Ta4VCr2N7 (space group C2/m, #12) | MACE-MPA-0 (machine-learned potential) (remark: without LO-TO splitting) | maximum zone-center phonon frequency (no LO-TO splitting) 540 cm-1